First-principles data

compound  symmetry  system  method  remark  result
methylated a-SiO₂ (SiOCH model) with 2.8 Si-CH₃ and 1.4 OH per nm²  -  1-octanethiol adsorbed, simulation cell cross-section 2.90 nm²  transition-state theory on rev-vdW-DF2//r²SCAN+rVV10  not checked against measurements; one patch of a glass that a learned potential made; the slab may have a lower form  Arrhenius desorption activation energy of the intact molecule at 250 °C 0.73 eV; log10(k_des/s⁻¹) for molecular desorption at 150 °C 10.1; log10(k_des/s⁻¹) for molecular desorption at 250 °C 11.7; log10(k_des/s⁻¹) for molecular desorption at 350 °C 12.8
pre-reactive complex for gas-phase ligand exchange between CuCl and Si₂H₆ to form CuH and SiH₃SiH₂Cl  -  in the singlet electronic state  r²SCAN-D4//ωB97X-D3(BJ)  not checked against measurements  relative enthalpy at 298 K (vs. separated reactants) -141.1 kJ/mol
YPt₂Si  Pnma, orthorhombic  r2SCAN-relaxed structure, c < b < a  PBEsol + Boltzmann transport with a constant mean free path  the same calculation in r2SCAN missed its lab check  weak-field ordinary Hall coefficient at 295 K with the magnetic field along the a axis -3.57 ×10⁻¹⁰ m³/C; ordinary Hall coefficient R_0 at 295 K in a weak field parallel to b (negative for electron-like carriers) -6.45 ×10⁻¹⁰ m³/C; low-field ordinary Hall coefficient R_H at 295 K for B ∥ c -4.91 ×10⁻¹⁰ m³/C; ordinary ⟨R_H⟩ (295 K, B → 0, orientation average) -4.97 ×10⁻¹⁰ m³/C
the reaction CH3N(CH)CH2* → CH3N(C)CH2* + H* on Ir(111)  -  -  RPBE//rev-vdW-DF2  not checked against measurements  surface reaction energy ΔE, each adsorbate in its own cell 0.06 eV
atomic H adsorbed on bare bixbyite In2O3(111)  -  coverage 0.56 per nm²  rev-vdW-DF2//r²SCAN+rVV10  not checked against measurements; a self-trapped state could be lower; the gap nearly closes, so it's sensitive to the cell and method  adsorption energy E_ads (negative = exothermic) -3.77 eV; adsorption energy E_ads, with ½ E(H₂) as the adsorbate reference -1.34 eV
barium–lead neutral-atom pair in isolation  -  for the lowest-energy unrestricted determinant found  scalar-relativistic ωB97M-V  unlike r2SCAN's  net unpaired electron count at an internuclear distance of 0.7 Å 4
antipolar orthorhombic (Pbca) Hf0.5Zr0.5O2 with Ge on 6.25% of the cation sites  -  stress-free, one quasi-random Hf15Zr15Ge2O64 cell  DFT-LDA  not checked against measurements  relative energy (polar Pca2_1 phase = 0) 2.3 meV per formula unit
a-InGaZnO (In:Ga:Zn = 1:1:2)  -  H atom (neighbours Zn at 1.69 Å (which has 4 O), Zn at 1.71 Å (3 O); nearest O at 2.67 and 2.69 Å) at an O vacancy holding two H (charge 0; as two H on metals; the missing O was bonded to 1 In and 3 Zn; nearest metals Zn at 1.8 Å, In at 2.1 Å, Zn at 2.1 Å, Zn at 2.6 Å and Zn at 3.5 Å)  LAK on r²SCAN geometries  such values missed their lab check, which had only other elements; a learned potential made the glass  ²H quadrupole coupling constant C_Q 0.071 MHz; η_Q 0.10
diamond cubic Si  -  interstitial B diffusion, path: the lowest for long-range travel, charge +1  r²SCAN  a rival form or path lies close; this method missed its lab check  migration volume ΔV_m = ∂E_m/∂P 15.8 Å³; strain derivative of the migration barrier for biaxial strain in the (001) plane (tensile positive) -121 meV/%; minimum strain derivative of the migration barrier over orientations, uniaxial stress along [110] (tensile strain positive) -81 meV/%; max. dE_m/dε over orientations (uniaxial stress ∥ [110], tensile ε > 0) -33 meV/%
an isolated pair of neutral P and Sc atoms  -  lowest electronic state found, head-on collision, by centre-of-mass energy  scalar-relativistic PBE0  not checked against measurements  distance of closest approach r_0 at E = 1 eV 1.700 angstrom; distance of closest approach r_0 at E = 3 eV 1.620 angstrom; distance of closest approach r_0 at E = 10 eV 1.432 angstrom; distance of closest approach r_0 at E = 30 eV 1.198 angstrom; distance of closest approach r_0 at E = 100 eV 0.938 angstrom; distance of closest approach r_0 at E = 300 eV 0.687 angstrom
amorphous Al2O3 with 7.2 OH per nm²  -  Mo(C6H6)2 adsorbed on a full inhibitor layer of acetylacetone (enol) (bound by Hacac + OH* → C5H7O2* + H2O; 3.6 per nm²), 1.11 nm² cell, gas at 10 Pa  transition-state theory on rev-vdW-DF2//r²SCAN+rVV10  not checked against measurements; a structure isn't fully relaxed; one patch of a glass that a learned potential made; the slab has a lower form; with estimated vibrations  lg θ_eq for molecular adsorption at 250 °C, with no reactions considered -7.7
amorphous In-Zn oxide (In:Zn = 1:5)  -  O atom (bonded to 1 In and 3 Zn; 3.27 Å from the defect) at an O vacancy (charge +2; the missing O was bonded to 4 Zn; nearest metals Zn at 2.1 Å, Zn at 2.5 Å, Zn at 2.6 Å, Zn at 2.7 Å and Zn at 3.7 Å)  r²SCAN  not checked against measurements; a learned potential made the glass; includes a lasting rearrangement of the glass; without the cell's charged background, about 0.2 eV higher per unit of positive charge; with the core hole its sign may differ  initial-state O 1s core-level binding energy shift relative to the O average in the defect-free film 0.36 eV; initial-state O 1s core-level shift (CLS) from the same atom's binding energy in the pristine structure 0.03 eV
Au_3 cluster on the clean wurtzite ZnO(101̄0) surface  -  unreacted adsorbed state  rev-vdW-DF2  the same calculation in r2SCAN+rVV10 missed its lab check; the flat form isn't level  energy of the heaped or upright form less the flat-lying form 0.15 eV
the aqueous cleavage of the Si-N bond of Si(NH2)2(OH)-NHSiH3 (a cluster model of silicon nitride) by water (helped by HF)  -  3 further explicit waters, etchant at 1 mol/L, associative path  r²SCAN-D4/SMD//B3LYP-D4  this method missed its lab check  Gibbs free energy of association of the separated reactants into the reactant complex at 25 °C -9.7 kJ/mol; relative Gibbs energy of TS1 (Si-O formation, 25 °C, separated reactants taken as zero) 12.6 kJ/mol; Gibbs free energy at 25 °C of adduct intermediate Int1 referenced to the infinitely separated reactants -7.3 kJ/mol; relative free energy at 25 °C of the adduct formed as the second intermediate, with the sum of the isolated reactants set to zero -13.7 kJ/mol; free energy at 25 °C of the third activated complex (2 hydrogen transfers) with the separated reactants taken as zero 1.7 kJ/mol; Gibbs energy ΔG at 25 °C of the third intermediate (an adduct) referenced to infinitely separated reactants -38.1 kJ/mol
gaseous GeH2(vinyl)  -  name: dihydrido(vinyl)germanium  r²SCAN-D4//ωB97X-D3(BJ)  not checked against measurements  IP_vert 7.95 eV; ionization energy (adiabatic) 7.27 eV; vertical electron affinity 0.94 eV; electron affinity E(optimized neutral) − E(optimized anion) 1.52 eV; VDE (anion) 2.03 eV
ZnTe  F4̄3m, cubic  substitutional Sn impurity at the Te site  G0W0 from r²SCAN + r²SCAN+rVV10 relaxation energies  spin-orbit coupling matters here, and is left out; not converged with the cell's size; not checked against measurements  transition level ε(−1/−2) measured from the VBM 1.65 eV
gas-phase dissociation SeH(iPr)⁺ → Se(iPr)⁺ + H  -  -  ωB97M-V//ωB97X-D3(BJ)  not checked against measurements  ΔE_diss(0 K) 3.11 eV
monoclinic HfO₂  P2₁/c, monoclinic  substitutional Ir impurity at the Hf site, each chemical potential set to the energy per atom of the pure element  HSE  a hybrid suits this metal reservoir poorly; not checked against measurements  formation energy E_f of the defect with charge -1 for a Fermi level at the top of the valence band 12.78 eV; formation energy E_f of the defect with charge -3 for a Fermi level at the top of the valence band 21.67 eV
boron at the coincidence-lattice interface between Mo(110) and the N-terminated (0001̄) face of wurtzite-structure AlN  -  solute coverage 1 atom per 0.84 nm², 6:5 coincidence cell, 19.5° rotation, AlN strained 1.4% and -0.6%  GGA-PBEsol  not checked against measurements; an idealized interface, with no sites tried inside the AlN  solute trapping energy at the most stable trap site relative to an interstitial site in bulk Mo, negative if trapped -1.66 eV
gas-phase dissociative ionization e⁻ + Si(allyl)(OMe)3 → Si(OMe)3⁺ + allyl + 2 e⁻  -  -  ωB97M-V//ωB97X-D3(BJ)  not checked against measurements  thermochemical threshold at 0 K 9.48 eV
Si₃N₄/Si(001) interface with a nearby nitrogen vacancy  -  z = 2.1 Å into a-Si₃N₄ (z = 0 at interface 1), bonding neighbors: 3 Si  r²SCAN  one site in one model; the same calculation in HSE06 missed its lab check  trap energy E_T − E_V for the +1/0 transition, referenced to the Si valence band 0.31 eV
amorphous Si3N4 with 4.3 NH2 and 4.3 NH per nm²  -  reaction N-H* + HfCp(NMe2)3 → N-Hf(C5H5)(NMe2)2* + HNMe2 (HfCp(NMe2)3 = (cyclopentadienyl)tris(dimethylamido)hafnium) at a full inhibitor layer of butanal (bound by butanal → C4H8O*; 0.9 per nm²), 1.16 nm² cell  r²SCAN+rVV10  one patch of a glass that a learned potential made; the slab has a lower form  q_B(reacting H, TS) from Bader charge analysis 0.48 e; q_B(reacting Hf, TS) from Bader charge analysis 2.38 e
InGaZnO₄ in the amorphous phase  -  Zn atom (bonded to 4 O; 3.34 Å from the defect) at interstitial H (charge -1; as a hydroxyl; nearest metals Ga at 2.2 Å, Zn at 2.3 Å, Ga at 2.7 Å, Ga at 2.7 Å and In at 3.0 Å)  HSE06 on r²SCAN geometries  such values missed their lab check; a learned potential made the glass; metals trap two of the electrons, and in HSE06 such forms are almost never as stable as charge +1  ⁶⁷Zn quadrupolar coupling constant C_Q -15.8 MHz
W(110) with adsorbed AlBr₃  -  -  detailed balance with unit sticking on RPBE//rev-vdW-DF2  the same calculation in rev-vdW-DF2 missed its lab check on binding energies; a pose with a barely broken bond is lower; some starts fell apart, so it may be short-lived  log10(k_des/s⁻¹) at 200 °C 1.3; log10(k_des/s⁻¹) at 300 °C 3.9; log10(k_des/s⁻¹) at 400 °C 5.7